We ran G₀W₀@r2SCAN (with r2SCAN's spin-orbit coupling added) on Mg2Si2As3P (C2, #5) and found that its calculated smallest direct gap from G0W0 with spin-orbit coupling is 2.11 eV and its calculated energy difference between the lowest direct and fundamental quasiparticle gaps (G₀W₀ including spin–orbit coupling) is 0.00 eV.

When Ag2PdCl4 (Pbca, #61) is calculated with G₀W₀@r2SCAN (with r2SCAN's spin-orbit coupling added), the calculated smallest direct gap from G0W0 with spin-orbit coupling is 2.75 eV and the calculated energy difference between the lowest direct and fundamental quasiparticle gaps (G₀W₀ including spin–orbit coupling) is 0.07 eV.

When Be2Si2C3 (P-4m2, #115) is calculated with G₀W₀@r2SCAN, the calculated smallest direct gap from G0W0 with spin-orbit coupling is 1.54 eV and the calculated energy difference between the lowest direct and fundamental quasiparticle gaps (G₀W₀ including spin–orbit coupling) is 0.05 eV.

When ZnInAsTe (Cc, #9) is calculated with G₀W₀@r2SCAN (with r2SCAN's spin-orbit coupling added), the calculated smallest direct gap from G0W0 with spin-orbit coupling is 1.16 eV and the calculated energy difference between the lowest direct and fundamental quasiparticle gaps (G₀W₀ including spin–orbit coupling) is 0.00 eV.

When CdZnSi2As4 (I-4) is calculated with G₀W₀@r2SCAN (with r2SCAN's spin-orbit coupling added), the calculated smallest direct gap from G0W0 with spin-orbit coupling is 1.80 eV and the calculated energy difference between the lowest direct and fundamental quasiparticle gaps (G₀W₀ including spin–orbit coupling) is 0.00 eV.

We ran G₀W₀@r2SCAN (with r2SCAN's spin-orbit coupling added) on Li2Sn3O7 (Pnma) and found that its calculated smallest direct gap from G0W0 with spin-orbit coupling is 4.54 eV and its calculated energy difference between the lowest direct and fundamental quasiparticle gaps (G₀W₀ including spin–orbit coupling) is 0.11 eV.

We ran G₀W₀@r2SCAN (with r2SCAN's spin-orbit coupling added) on Li2(NH3)Te (C2/m, #12) and found that its calculated smallest direct gap from G0W0 with spin-orbit coupling is 3.93 eV and its calculated energy difference between the lowest direct and fundamental quasiparticle gaps (G₀W₀ including spin–orbit coupling) is 0.00 eV.

We ran G₀W₀@r2SCAN (with r2SCAN's spin-orbit coupling added) on CaLu2ZrTe6 (C2/m, #12) and found that its calculated smallest direct gap from G0W0 with spin-orbit coupling is 1.73 eV and its calculated energy difference between the lowest direct and fundamental quasiparticle gaps (G₀W₀ including spin–orbit coupling) is 0.56 eV.

We ran G₀W₀@r2SCAN (with r2SCAN's spin-orbit coupling added) on Mg2HfSn3I14 (P1, #1) and found that its calculated smallest direct gap from G0W0 with spin-orbit coupling is 3.08 eV and its calculated energy difference between the lowest direct and fundamental quasiparticle gaps (G₀W₀ including spin–orbit coupling) is 0.04 eV.

When K3La2V3O12 (C2/c) is calculated with G₀W₀@r2SCAN (with r2SCAN's spin-orbit coupling added), the calculated smallest direct gap from G0W0 with spin-orbit coupling is 6.22 eV and the calculated energy difference between the lowest direct and fundamental quasiparticle gaps (G₀W₀ including spin–orbit coupling) is 0.00 eV.

When Mg5CdS6 (C2/m, #12) is calculated with G₀W₀@r2SCAN (with r2SCAN's spin-orbit coupling added), the calculated smallest direct gap from G0W0 with spin-orbit coupling is 3.77 eV and the calculated energy difference between the lowest direct and fundamental quasiparticle gaps (G₀W₀ including spin–orbit coupling) is 0.03 eV.

When Be3B7N7Te3 (P-1) is calculated with G₀W₀@r2SCAN (with r2SCAN's spin-orbit coupling added), the calculated smallest direct gap from G0W0 with spin-orbit coupling is 3.63 eV and the calculated energy difference between the lowest direct and fundamental quasiparticle gaps (G₀W₀ including spin–orbit coupling) is 0.70 eV.

When Cd5OS4 (I-4m2) is calculated with G₀W₀@r2SCAN (with r2SCAN's spin-orbit coupling added), the calculated smallest direct gap from G0W0 with spin-orbit coupling is 1.89 eV and the calculated energy difference between the lowest direct and fundamental quasiparticle gaps (G₀W₀ including spin–orbit coupling) is 0.00 eV.

We ran G₀W₀@r2SCAN (with r2SCAN's spin-orbit coupling added) on NbS2I2 (C2/m, #12) and found that its calculated smallest direct gap from G0W0 with spin-orbit coupling is 2.53 eV and its calculated energy difference between the lowest direct and fundamental quasiparticle gaps (G₀W₀ including spin–orbit coupling) is 0.06 eV.

When Mg5Sn2Se3I8 (P-3m1, #164) is calculated with G₀W₀@r2SCAN (with r2SCAN's spin-orbit coupling added), the calculated smallest direct gap from G0W0 with spin-orbit coupling is 1.37 eV and the calculated energy difference between the lowest direct and fundamental quasiparticle gaps (G₀W₀ including spin–orbit coupling) is 0.00 eV.

When Sc2SnS4 (Pnma, #62) is calculated with G₀W₀@r2SCAN (with r2SCAN's spin-orbit coupling added), the calculated smallest direct gap from G0W0 with spin-orbit coupling is 2.27 eV and the calculated energy difference between the lowest direct and fundamental quasiparticle gaps (G₀W₀ including spin–orbit coupling) is 0.32 eV.

We ran G₀W₀@r2SCAN (with r2SCAN's spin-orbit coupling added) on In2AlSb3 (I-4m2, #119) and found that its calculated smallest direct gap from G0W0 with spin-orbit coupling is 0.75 eV and its calculated energy difference between the lowest direct and fundamental quasiparticle gaps (G₀W₀ including spin–orbit coupling) is 0.00 eV.

When CaHgO2 (R-3m) is calculated with G₀W₀@r2SCAN (with r2SCAN's spin-orbit coupling added), the calculated smallest direct gap from G0W0 with spin-orbit coupling is 4.79 eV and the calculated energy difference between the lowest direct and fundamental quasiparticle gaps (G₀W₀ including spin–orbit coupling) is 0.48 eV.

When LaInSe2 (R-3m, #166) is calculated with G₀W₀@r2SCAN (with r2SCAN's spin-orbit coupling added), the calculated smallest direct gap from G0W0 with spin-orbit coupling is 2.61 eV and the calculated energy difference between the lowest direct and fundamental quasiparticle gaps (G₀W₀ including spin–orbit coupling) is 0.70 eV.

When mullite-type Bi2Al4O9 is calculated with G₀W₀@r2SCAN (with r2SCAN's spin-orbit coupling added), the calculated smallest direct gap from G0W0 with spin-orbit coupling is 4.70 eV and the calculated energy difference between the lowest direct and fundamental quasiparticle gaps (G₀W₀ including spin–orbit coupling) is 0.00 eV.

We ran G₀W₀@r2SCAN (with r2SCAN's spin-orbit coupling added) on Rb3AlO3 (P2_1/c, #14) and found that its calculated smallest direct gap from G0W0 with spin-orbit coupling is 4.88 eV and its calculated energy difference between the lowest direct and fundamental quasiparticle gaps (G₀W₀ including spin–orbit coupling) is 0.01 eV.

When LiZnBeAlS4 (Pc) is calculated with G₀W₀@r2SCAN (with r2SCAN's spin-orbit coupling added), the calculated smallest direct gap from G0W0 with spin-orbit coupling is 5.24 eV and the calculated energy difference between the lowest direct and fundamental quasiparticle gaps (G₀W₀ including spin–orbit coupling) is 0.00 eV.

We ran G₀W₀@r2SCAN (with r2SCAN's spin-orbit coupling added) on GeAs2O7 (P1) and found that its calculated smallest direct gap from G0W0 with spin-orbit coupling is 5.65 eV and its calculated energy difference between the lowest direct and fundamental quasiparticle gaps (G₀W₀ including spin–orbit coupling) is 0.10 eV.

When BeGeAs2 (P4_12_12, #92) is calculated with G₀W₀@r2SCAN (with r2SCAN's spin-orbit coupling added), the calculated smallest direct gap from G0W0 with spin-orbit coupling is 1.48 eV and the calculated energy difference between the lowest direct and fundamental quasiparticle gaps (G₀W₀ including spin–orbit coupling) is 0.43 eV.